DFT results

* HfO$_2$($\bar{1}$11) (monoclinic, hydroxylated, terminal OH 2.3/nm², bridging OH 2.3/nm²), reaction aniline → NHPh* + H* (by N-H scission), 1.31 nm² cell: rev-vdW-DF2//r2SCAN+rVV10 (remark: r2SCAN+rVV10 missed its lab check on barriers; the adsorbed and transition states count from slightly different forms of the surface; the reference surface relaxed to a lower form; the surface rearranged as it relaxed) activation barrier relative to the adsorbed state 0.88 eV
* a-Si$_3$N$_4$ with 4.3 NH$_2$/nm² and 4.3 NH/nm², reaction OctSH → C8H17S* + H* (by S-H scission, opening one of the surface's Si-N bonds; OctSH = 1-octanethiol), 2.33 nm² cell: ωB97M-V//r2SCAN+rVV10 (remark: r2SCAN+rVV10 missed its lab check on barriers; its edge-sharing tetrahedra may be unusually reactive; one patch of a glass that a learned potential made; the slab has a lower form) activation barrier relative to the adsorbed state 1.14 eV, transition-state level, with the zero of energy at the separated reactants 0.07 eV
* clean Si(001)-(2×1) terraces separated by rebonded SB steps, reaction SiH3Cl(g) → SiH2Cl* + H* (dissociative adsorption) at the two atoms of the upper terrace's last dimer (bare Si and bare Si), 4.73 nm² cell: r2SCAN+rVV10 (remark: this method missed its lab check on barriers; the steps were kept buckled, though a level form with spins is lower in some methods) E$_a$ from the adsorbed state 0.08 eV, ΔE‡ measured from the infinitely separated reactants -0.28 eV, reverse activation barrier E$_a$(rev) 1.90 eV, energetic span δE, max(E$_j$ − E$_i$) with state j after state i 0.08 eV
* (101)-oriented α-cristobalite SiO$_2$ with 4.9 single surface silanol groups per square nanometer, etch step (*O)3ZrF + HF(g) → (*O)2ZrF2···*OH (HF adding across the Zr-O back bond; Zr in place of the reacting Si atom), 1.63 nm² cell: HSE06-D3(BJ)//r2SCAN+rVV10 with a CCSD(T) cluster correction (remark: r2SCAN+rVV10 missed its lab check on barriers; a lower adsorbed state, with the proton already passed, may exist; a lower path may exist) E$_a$ (from the adsorbed state) 0.48 eV